Computed values

a PtSeS/HfSeS heterobilayer was studied in r2SCAN+rVV10 with HSE06 band edges, where its electron barrier from the lower sheet into the upper equals 0.129 eV. a BiOBr/CdI₂ heterobilayer was studied in r2SCAN+rVV10 with HSE06 band edges, where its electron barrier from the lower sheet into the upper equals -1.31 eV. Within r2SCAN+rVV10 with HSE06 band edges, a MoSe₂/InSe heterobilayer is found to have an electron barrier from the lower sheet into the upper of 0.227 eV. a TeO₂/In2Se3-oct heterobilayer was studied in r2SCAN+rVV10 with HSE06 band edges, where its electron barrier from the lower sheet into the upper equals 2.45 eV. Within r2SCAN+rVV10 with HSE06 band edges, a WSSe/PtTeSe heterobilayer is found to have an electron barrier from the lower sheet into the upper of 1.13 eV. Within r2SCAN+rVV10 with HSE06 band edges, a BiOBr/PtO₂ heterobilayer is found to have an electron barrier from the lower sheet into the upper of -0.0113 eV. a ZrS₂/Mo₀.₂₅W₀.₇₅Se₂ heterobilayer was studied in r2SCAN+rVV10 with HSE06 band edges, where its electron barrier from the lower sheet into the upper equals -1.34 eV. a SiH/ZrS₂ heterobilayer was studied in r2SCAN+rVV10 with HSE06 band edges (remark: unreliable, as it has next to no gap), where its electron barrier from the lower sheet into the upper equals 2.39 eV. Within r2SCAN+rVV10 with HSE06 band edges, a HfSe₂/PtTe₂ heterobilayer (remark: unreliable, as it has next to no gap) is found to have an electron barrier from the lower sheet into the upper of -0.703 eV. Within r2SCAN+rVV10 with HSE06 band edges, WSSe on PtSSe is found to have an electron barrier from the lower sheet into the upper of 0.536 eV. Within r2SCAN+rVV10 with HSE06 band edges, a PtO₂/MoSi₂N₄ heterobilayer is found to have an electron barrier from the lower sheet into the upper of -1.21 eV. WSe2 on MoSSe was studied in r2SCAN+rVV10 with HSE06 band edges, where its electron barrier from the lower sheet into the upper equals 0.122 eV. a Mo₀.₂₅W₀.₇₅Se₂/MoSSe heterobilayer was studied in r2SCAN+rVV10 with HSE06 band edges, where its electron barrier from the lower sheet into the upper equals 0.0574 eV. a ZrSeS/PdSe₂ heterobilayer was studied in r2SCAN+rVV10 with HSE06 band edges, where its electron barrier from the lower sheet into the upper equals -1.08 eV. Within r2SCAN+rVV10 with HSE06 band edges, a ZrSSe/BiBrTe heterobilayer is found to have an electron barrier from the lower sheet into the upper of -0.381 eV. a MoSTe/PdSe₂ heterobilayer was studied in r2SCAN+rVV10 with HSE06 band edges, where its electron barrier from the lower sheet into the upper equals 0.349 eV. a ZrSe₃/SnS₂ heterobilayer was studied in r2SCAN+rVV10 with HSE06 band edges, where its electron barrier from the lower sheet into the upper equals 0.311 eV. a BiClTe/PtSe₂ heterobilayer was studied in r2SCAN+rVV10 with HSE06 band edges, where its electron barrier from the lower sheet into the upper equals -0.371 eV. Within r2SCAN+rVV10 with HSE06 band edges, a ZrS₂/WSi₂N₄ heterobilayer (remark: unreliable, as it has next to no gap) is found to have an electron barrier from the lower sheet into the upper of -2.09 eV. a PtTeS/PtTe₂ heterobilayer was studied in r2SCAN+rVV10 with HSE06 band edges (remark: unreliable, as it has next to no gap), where its electron barrier from the lower sheet into the upper equals -0.740 eV. a HfS₃/MoO₃ heterobilayer was studied in r2SCAN+rVV10 with HSE06 band edges (remark: unreliable, as it has next to no gap), where its electron barrier from the lower sheet into the upper equals 1.34 eV. Within r2SCAN+rVV10 with HSE06 band edges, a HfNCl/SnS₂ heterobilayer is found to have an electron barrier from the lower sheet into the upper of 0.827 eV. Within r2SCAN+rVV10 with HSE06 band edges, a Mo₀.₇₅W₀.₂₅Se₂/PtTeSe heterobilayer is found to have an electron barrier from the lower sheet into the upper of 0.725 eV.